Simulation summary

crystal, space group, method, remark, bulk modulus [GPa]
HfZr2N4, Cm, SevenNet-l3i5 (machine-learned potential), -, 171
monoclinic In2AlP2Sb, Cm, PET-OMat-S (machine-learned potential), -, 55
L12 Ni3Sn, -, PET-OMAD-S (machine-learned potential), -, 174
trigonal InGa2AlSb4, P3m1, DFT-LDA, -, 52
monoclinic In3AlN2SbP, Cm, PET-OMAD-S (machine-learned potential), -, 80
cubic Zr6AgGa, Pm-3, SevenNet-l3i5 (machine-learned potential), -, 92
tetragonal Mn2FeZn, P4/mmm, DFT (PBEsol), -, 170
monoclinic Sr5S4Se, C2/m, PET-OMat-S (machine-learned potential), -, 45
cubic Mo6AlGe, Pm-3, DFT (PBEsol), -, 250
TiPSe, Immm, DFT (PBEsol), -, 125
tetragonal TaZn2Sb, I-4m2, DFT (PBEsol), -, 132
rhombohedral YNiAgZn, R3m, DFT (PBEsol), -, 90
rhombohedral CsScSe2, R-3m, PET-OMAD-S (machine-learned potential), -, 42
rhombohedral Sr4N2HBr, R-3m, PET-OMAD-S+D3(BJ) (machine-learned potential), -, 46
Pd6GeSi2, P-6, SevenNet-l3i5 (machine-learned potential), -, 168
rhombohedral SnBiTe3, R-3, DFT-LDA, -, 29
tetragonal Sc2ZrAlN, P4/mmm, DFT (PBEsol), -, 130
tetragonal MgZrGa2, P4/mmm, DFT (PBEsol), -, 94
monoclinic Ta2Nb3W, Cm, DFT (PBEsol), -, 208
hexagonal Y3PtGa3Si2, P-62m, SevenNet-0 (machine-learned potential), -, 83
tetragonal SrCa2SnO, P4/mmm, DFT (PBEsol), -, 55
NbWAl, I4mm, DFT (PBEsol), -, 192
cubic IrCd2, Fm-3m, MACE-MPA-0 (machine-learned potential), -, 93
ZrTi2S3Se3, P3m1, rVV10, -, 38
D022 niobium trialuminide, I4/mmm, DFT (PBEsol), -, 134
tetragonal MgNiO2, I41/amd, DFT (PBEsol), not the ground state, 179
orthorhombic Mg2RuZn, Imm2, DFT (PBEsol), -, 87
orthorhombic Ir6Zn3Zr2Al, Immm, DFT (PBEsol), -, 231
trigonal Y3PdZn2, P-3m1, DFT (PBEsol), -, 78
orthorhombic Ti2Ni3Pd3, C222, EAM (force field), -, 133
Y4SbS3, Cmmm, HSE06 hybrid DFT, -, 87
Nb4InC2Se, P-6m2, SevenNet-l3i5 (machine-learned potential), -, 142